| Compound | Space group | Case | Method | Remark | Result |
|---|---|---|---|---|---|
| RhAl2Cu2 | P4/m | -1.5% biaxial strain in the (001) plane | LDA+SOC | - | density of states N(E) averaged over approximately EF ± 0.2 eV 0.420 states/eV per atom |
| CuIr2Zr3 | Cmmm, no. 65 | -3% [001] uniaxial strain | DFT (PBEsol) | - | density of states N(E) averaged over approximately EF ± 0.2 eV 0.702 states/eV per atom; uniaxial normal stress (compression negative) -2.405 GPa |
| InCu2AuCo2 | P3m1, no. 156 | - | DFT (r2SCAN) | - | density of states N(E) averaged over approximately EF ± 0.2 eV 0.784 states/eV per atom; spin polarization ratio near the Fermi energy -60.72 %; maximum site-projected spin moment 1.567 μB |
| GaPtNiRu | F-43m, no. 216 | - | optB88-vdW+SOC | - | density of states N(E) averaged over approximately EF ± 0.2 eV 1.424 states/eV per atom |
| Hf2CoCu3Al2 | P3m1 | +0.8% uniaxial strain along [11-20] | DFT (r2SCAN) | - | density of states N(E) averaged over approximately EF ± 0.2 eV 0.485 states/eV per atom; strain energy per atom 0.657 meV/atom; uniaxial normal stress (compression negative) 1.713 GPa |
| β-Nb2C | - | - | WC | - | density of states N(E) averaged over approximately EF ± 0.2 eV 0.445 states/eV per atom |
| Pb2ZnTi | P4/mmm, no. 123 | - | DFT (PBEsol) | - | density of states N(E) averaged over approximately EF ± 0.2 eV 0.667 states/eV per atom; polycrystalline shear modulus in the Voigt-Reuss-Hill approximation 19.99 GPa; isotropic Young's modulus in the Voigt–Reuss–Hill (VRH) scheme 54.95 GPa; elastic constant C11 107.5 GPa; elastic constant C12 44.66 GPa; elastic constant C13 59.25 GPa |
| TiTa3B4 | Pmm2 | - | hybrid DFT (HSE06) | - | density of states N(E) averaged over approximately EF ± 0.2 eV 0.181 states/eV per atom |
| Ga2Ni4YLa | P-6m2, no. 187 | - | DFT (PBEsol) | - | density of states N(E) averaged over approximately EF ± 0.2 eV 0.622 states/eV per atom; polycrystalline shear modulus in the Voigt-Reuss-Hill approximation 37.98 GPa; isotropic Young's modulus in the Voigt–Reuss–Hill (VRH) scheme 100.5 GPa; elastic constant C11 191.1 GPa; elastic constant C12 88.00 GPa; elastic constant C13 57.69 GPa |
| CuNiWTi | Pm, no. 6 | - | EV93 | - | density of states N(E) averaged over approximately EF ± 0.2 eV 0.661 states/eV per atom |
| Rh2FeHf3 | P4/mmm, no. 123 | (001) biaxial strain, ε = +1.2% | DFT (PBEsol) | - | density of states N(E) averaged over approximately EF ± 0.2 eV 0.813 states/eV per atom; spin polarization ratio near the Fermi energy 10.25 %; maximum site-projected spin moment 0.824 μB; ⟨σ∥⟩ (tension positive) 0.128 GPa |
| Ni3PdSc4 | R-3m, no. 166 | - | DFT (r2SCAN) | - | density of states N(E) averaged over approximately EF ± 0.2 eV 0.658 states/eV per atom |
| Hg4Sr2Ba | Immm, no. 71 | -4.5% biaxial strain in (001), no Poisson relaxation | DFT (r2SCAN) | - | density of states N(E) averaged over approximately EF ± 0.2 eV 0.696 states/eV per atom; strain energy per atom 30.25 meV/atom; ⟨σ∥⟩ (tension positive) -3.605 GPa |
| In3Fe2 | P-3m1, no. 164 | - | DFT (PBEsol) | - | density of states N(E) averaged over approximately EF ± 0.2 eV 0.558 states/eV per atom; spin polarization ratio near the Fermi energy -48.51 %; polycrystalline shear modulus in the Voigt-Reuss-Hill approximation 32.29 GPa; isotropic Young's modulus in the Voigt–Reuss–Hill (VRH) scheme 86.83 GPa; elastic constant C11 134.5 GPa; elastic constant C12 101.8 GPa |
| Rh3Cr | Pmmn, no. 59 | - | DFT (r2SCAN) | - | density of states N(E) averaged over approximately EF ± 0.2 eV 1.032 states/eV per atom |
| TiHfSi4 | F222, no. 22 | (001) biaxial strain, ε = -2.4% | DFT (r2SCAN) | - | density of states N(E) averaged over approximately EF ± 0.2 eV 0.317 states/eV per atom; ⟨σ∥⟩ (tension positive) -9.257 GPa |
| AlPdMg2 | P4/mmm, no. 123 | -3.6% [100] uniaxial strain | DFT (LDA) | - | density of states N(E) averaged over approximately EF ± 0.2 eV 0.337 states/eV per atom; avg. Fermi velocity vF 9.276 10⁵ m/s; strain energy per atom 2.467 meV/atom; uniaxial normal stress (compression negative) -1.102 GPa |
| Re2V | Fd-3m, no. 227 | - | WC | - | density of states N(E) averaged over approximately EF ± 0.2 eV 1.273 states/eV per atom; spin polarization ratio near the Fermi energy -3.43 %; maximum site-projected spin moment 0.859 μB |
| MnAg3 | Pm-3m | - | BLYP | not the ground state | density of states N(E) averaged over approximately EF ± 0.2 eV 0.674 states/eV per atom; avg. Fermi velocity vF 5.348 10⁵ m/s; spin polarization ratio near the Fermi energy -53.80 %; maximum site-projected spin moment 4.183 μB |
| rhombohedral Bi | R-3m | -1.5% uniaxial strain along [11-20] | MGGAC | doubtful: the k-mesh, or the interpolation on it, may be too coarse | density of states N(E) averaged over approximately EF ± 0.2 eV 0.059 states/eV per atom |
| SbPSe | P4/nmm | - | DFT (PBEsol) | - | density of states N(E) averaged over approximately EF ± 0.2 eV 0.457 states/eV per atom |
| RhNiHf2 | P4/mmm, no. 123 | - | DFT (LDA) | - | density of states N(E) averaged over approximately EF ± 0.2 eV 0.919 states/eV per atom |
| MgNb2 | I4/mmm, no. 139 | - | HISS | - | density of states N(E) averaged over approximately EF ± 0.2 eV 1.036 states/eV per atom; avg. Fermi velocity vF 3.305 10⁵ m/s |
| MoP2 | Cmc2_1, no. 36 | +0.75% [100] uniaxial strain | hybrid DFT (HSE06) | - | density of states N(E) averaged over approximately EF ± 0.2 eV 0.121 states/eV per atom; strain energy per atom 0.846 meV/atom; uniaxial normal stress (compression negative) 2.354 GPa |
| CrZr4N5 | R-3m, no. 166 | - | DFT (r2SCAN) | - | density of states N(E) averaged over approximately EF ± 0.2 eV 0.285 states/eV per atom; spin polarization ratio near the Fermi energy -17.45 %; maximum site-projected spin moment 2.367 μB |
| Ni6Ca2SiC | R-3m, no. 166 | - | BLYP | - | density of states N(E) averaged over approximately EF ± 0.2 eV 0.483 states/eV per atom |
| Cd4SrGe3 | P4/mmm, no. 123 | - | HSE12s+SOC | - | density of states N(E) averaged over approximately EF ± 0.2 eV 0.163 states/eV per atom |
| HgCu2GeSeTe3 | Cm, no. 8 | (001) biaxial strain, ε = +2.4% | DFT (PBEsol) | - | density of states N(E) averaged over approximately EF ± 0.2 eV 0.083 states/eV per atom; strain energy per atom 5.194 meV/atom; ⟨σ∥⟩ (tension positive) 1.303 GPa |
| Ru5Nb3Ti2 | P4/mmm, no. 123 | [001], [110] shear strain component = +4.5% | hybrid DFT (HSE06) | - | density of states N(E) averaged over approximately EF ± 0.2 eV 0.659 states/eV per atom; strain energy per atom 7.770 meV/atom; shearing stress 3.813 GPa |
| CuGd2O4 | I4/mmm, no. 139 | - | DFT (r2SCAN) | - | density of states N(E) averaged over approximately EF ± 0.2 eV 0.098 states/eV per atom; spin polarization ratio near the Fermi energy -3.59 %; maximum site-projected spin moment 6.746 μB |
| PdLaGeN | P4/nmm, no. 129 | - | vdW-DF3-opt2 | - | density of states N(E) averaged over approximately EF ± 0.2 eV 0.394 states/eV per atom |
| ZnRu2Nb | Fm-3m, no. 225 | same cell size and shape as WRu2Zn | HSEsol | - | density of states N(E) averaged over approximately EF ± 0.2 eV 0.604 states/eV per atom; avg. Fermi velocity vF 4.724 10⁵ m/s; polycrystalline shear modulus in the Voigt-Reuss-Hill approximation 113.4 GPa; isotropic Young's modulus in the Voigt–Reuss–Hill (VRH) scheme 301.7 GPa; elastic constant C11 410.6 GPa; elastic constant C12 238.3 GPa |